r2SCAN meta-GGA gives the yttrium gallium germanide YGaGe (P3m1) a nearest neighbours (Ga–Ge) of 2.49 Å and a nearest neighbours (Y–Ga) of 2.94 Å.
r2SCAN meta-GGA predicts that the lithium lanthanum nickel silicide LiLa2Ni4Si3 (P-4m2) has a permittivity at 633 nm (ε1) of -2.9 and a permittivity at 633 nm (ε2) of 17.
r2SCAN meta-GGA gives intermetallic LaCrAl5 (P4/mmm) a shear modulus of 52.1 GPa, a Young's modulus of 126 GPa, a Poisson ratio of 0.21, a density of 3.82 g/cm³, a hydrostatic bulk modulus of 70.7 GPa and a universal anisotropy index of 0.29.
r2SCAN meta-GGA gives the calcium hafnium rhodium silicide Ca2HfRh5Si2 (P4/mbm) an interband ε2 (3 eV) of 9.7 and an interband ε2 (5 eV) of 10.